bixbyite In2O3 (Ia-3), nitrogen-molybdenum pair (N_O–Mo_In), charge +1, spin 1/2, on the In site with 6 O at a mean 2.19 Å, about C1 symmetry, nucleus: In with 6 O at 2.12 to 2.27 Å, 3.37 Å from the atom with the most spin / DD-PBE0 on HSE06 geometries (remark: the isotropic part lacks core polarization) / A_iso(¹¹⁵In) 187 MHz / axial hyperfine parameter b for indium-115 (with A∥ = a + 2b) 4.19 MHz
cubic InP (F-43m), silicon-for-phosphorus substitution (Si_P), charge 0, spin 1/2, about Cs symmetry, nucleus: In with 4 P at 2.56 to 2.57 Å, 6.47 Å from the atom with the most spin, mean of 2 alike / DD-PBE0 on HSE06 geometries (remark: sensitive to the k-mesh; the isotropic part lacks core polarization) / A_iso(¹¹⁵In) -21.7 MHz / axial hyperfine parameter b for indium-115 (with A∥ = a + 2b) 6.54 MHz